According to r2SCAN, K5BiO5 [C2/m] has an average distance from the K site to the atoms in its nearest-neighbour shell of 2.682 Å.